Simulation summary

Task: estimate the hybrid DFT (HSE06) result for HgGaTe2I in Cm.
Answer: calculated smallest direct gap 1.70 eV and calculated band gap in the presence of spin-orbit coupling 1.47 eV

Task: estimate the hybrid DFT (HSE06) result for LiBaRuF6 in P21/c.
Answer: calculated smallest direct gap 2.78 eV

Q: What does DFT (r2SCAN) give for Sr3O2(SO4) in P21/m?
A: The calculated smallest direct gap is 3.46 eV.

Task: estimate the r2SCAN+rVV10 result for Sb3S4 in Pnma.
Answer: calculated smallest direct gap 0.90 eV

Q: What does hybrid DFT (HSE06) give for BaMg2O3 in Immm?
A: The calculated smallest direct gap is 4.93 eV.

Task: estimate the hybrid DFT (HSE06) result for orthorhombic indium vanadate.
Answer: calculated smallest direct gap 4.71 eV

Q: What does DFT (r2SCAN) give for CaMg2Te3 in Imm2 (treated as non-magnetic)?
A: The calculated smallest direct gap is 2.35 eV.

Q: What does r2SCANh give for V2SbO6 in P42/mnm?
A: The calculated smallest direct gap is 1.30 eV, the mass density is 5.63 g/cm³ and the E_hull (compound itself excluded from the hull) is 0 meV atom⁻¹.

Task: estimate the hybrid DFT (HSE06) result for NiScRhO5 in P21/c.
Answer: calculated smallest direct gap 0.83 eV and mass density 6.03 g/cm³

Q: What does hybrid DFT (HSE06) give for Au2SeS4 in P21/m?
A: The calculated smallest direct gap is 1.49 eV and the calculated band gap in the presence of spin-orbit coupling is 1.15 eV.

Task: estimate the hybrid DFT (HSE06) result for NaCaAlIrO6 in P4/n.
Answer: calculated smallest direct gap 1.46 eV

Q: What does r2SCAN+U give for LiNi2Fe2ScO4(BO3)2 in Pbam?
A: The calculated smallest direct gap is 1.78 eV.

Q: What does DFT (r2SCAN) give for ZrNb2O5 in P-1?
A: The calculated smallest direct gap is 0.88 eV.

Q: What does hybrid DFT (HSE06) give for Fe2Nb4O13 in Cmmm?
A: The calculated smallest direct gap is 1.77 eV.

Task: estimate the DFT (r2SCAN) result for LiTi2WN5 in Cm (treated as non-magnetic).
Answer: calculated smallest direct gap 0.76 eV

Q: What does hybrid DFT (HSE06) give for Ge3MoO9 in P1?
A: The calculated smallest direct gap is 4.47 eV.

Task: estimate the DFT (r2SCAN) result for Sn3BN5 in Pbam.
Answer: calculated smallest direct gap 2.11 eV

Q: What does DFT (r2SCAN) give for CuSc3O6 in P2/c?
A: The calculated smallest direct gap is 1.20 eV.

Q: What does DFT (r2SCAN) give for BaMoS3 in C2/m?
A: The calculated smallest direct gap is 0.39 eV.

Task: estimate the r2SCAN+rVV10 result for SrTaCu2As3 in C2.
Answer: calculated smallest direct gap 0.49 eV

Q: What does DFT (r2SCAN) give for BeAl2SiN4 in Pmn21?
A: The calculated smallest direct gap is 5.77 eV.

Task: estimate the DFT (r2SCAN) result for GaBN2 in P21.
Answer: calculated smallest direct gap 1.89 eV

Task: estimate the hybrid DFT (HSE06) result for YSnRuO6 in P-31c.
Answer: calculated smallest direct gap 2.62 eV

Q: What does hybrid DFT (HSE06) give for Sr2CrMn2P2O2 in I4/mmm?
A: The calculated smallest direct gap is 1.69 eV.

Q: What does hybrid DFT (HSE06) give for CsAg2Fe3F12 in P1?
A: The calculated smallest direct gap is 2.95 eV.

Q: What does r2SCAN+rVV10 give for SnMoSe5 in P3?
A: The calculated smallest direct gap is 0.35 eV.

Q: What does DFT (r2SCAN) give for Ag2RhHfO5 in P21/m?
A: The calculated smallest direct gap is 0.26 eV.

Q: What does hybrid DFT (HSE06) give for iron(III) oxide (Fe2O3) in Cmc21?
A: The calculated smallest direct gap is 4.29 eV and the mass density is 3.34 g/cm³.
Measurements on Fe2O3 (corundum, R-3c) find a smallest direct gap of 2.58 eV (photoelectrochemical spectral response). Measurements on Fe2O3 (haematite, R-3c) find a density of 5.2 g/cm³.

Q: What does hybrid DFT (HSE06) give for Sr3B14F6 in Cmcm?
A: The calculated smallest direct gap is 1.22 eV.

Q: What does DFT (r2SCAN) give for Ba3SnO5 in Pnma (no spin)?
A: The calculated smallest direct gap is 3.10 eV.

Task: estimate the HSE06+D3 result for HgWI6 in P-1.
Answer: calculated smallest direct gap 0.61 eV and mass density 6.94 g/cm³

Task: estimate the HSE06+D3 result for PtN2O7 in P-1.
Answer: calculated smallest direct gap 3.41 eV and mass density 4.31 g/cm³